First-principles data

Calculations on Al2SeS (P3m1) (on the lattice of Ga2SeS) with HSE06+D3 yield an avg. NN distance rNN of 2.379 angstrom and a ⟨d⟩ from the Al site to its 4 NNs of 2.426 angstrom.
Calculations on trigonal WPbBaO6 (P312) with LDA (remark: doubtful) yield a harmonic mean of the directional hole effective masses of 4.726 m0.
Calculations on tetragonal In2ZnLaCd (I4mm) with r2SCAN yield a product of resistivity and electron mean free path along the c direction of 43.60 10⁻¹⁶ Ω m².
With HSE06, we obtain for orthorhombic SnW2Ti (Ama2) (remark: doubtful: it includes the strain energy of another functional's geometry) a ΔHf of 0.01 eV atom⁻¹.